Simulation summary

compound	space group	system	functional	remark	result
CoMnScV	#99	-	DFT-PBE	doubtful	electronic DOS in a window of about ±0.2 eV centered on the Fermi energy 0.437 states/eV per atom; ⟨vF⟩ 2.361 10⁵ m/s
PtSeTe (11-20) surface	#156	film 5.9 angstroms in thickness	PW91	-	electronic DOS in a window of about ±0.2 eV centered on the Fermi energy 0.314 states/eV per atom
GePb (110) surface	#216	film 9.1 angstroms in thickness	DFT-r2SCAN	doubtful	electronic DOS in a window of about ±0.2 eV centered on the Fermi energy 0.137 states/eV per atom
C40 tantalum disilicide (0001) surface	#180	film 8.8 angstroms in thickness	DFT-PBE	-	electronic DOS in a window of about ±0.2 eV centered on the Fermi energy 0.774 states/eV per atom
Ta	Im-3m	(001) surface, 11.5 Å film	DFT-PBE	-	electronic DOS in a window of about ±0.2 eV centered on the Fermi energy 1.064 states/eV per atom
Hf4SeS3Te4	P3m1	sheet, 1 layer	PBE+D3(BJ)	-	electronic DOS in a window of about ±0.2 eV centered on the Fermi energy 0.181 states/eV per atom
MnP-type MoAs	Pnma	-	DFT-PBEsol	-	electronic DOS in a window of about ±0.2 eV centered on the Fermi energy 0.574 states/eV per atom
Mo4V (010) surface	#69	film 8.9 angstroms in thickness	vdW-DF-cx	-	electronic DOS in a window of about ±0.2 eV centered on the Fermi energy 0.945 states/eV per atom
hexagonal hafnium diboride (11-20) surface	-	film 10.9 angstroms in thickness	DFT (LDA)	-	electronic DOS in a window of about ±0.2 eV centered on the Fermi energy 0.432 states/eV per atom
HfN4Ti2Zr (11-20) surface	#166	film 4.7 angstroms in thickness	DFT-PBEsol	-	electronic DOS in a window of about ±0.2 eV centered on the Fermi energy 0.581 states/eV per atom
FeMnNi (110) surface	#107	film 6.9 angstroms in thickness	DFT-PBE	not the ground state	electronic DOS in a window of about ±0.2 eV centered on the Fermi energy 1.158 states/eV per atom; spin polarization around the Fermi energy -26.36 %; maximum atom-resolved spin moment 3.600 μ_B
Au4Pd (001) surface	#12	film 18.0 angstroms in thickness	revPBE	-	electronic DOS in a window of about ±0.2 eV centered on the Fermi energy 0.333 states/eV per atom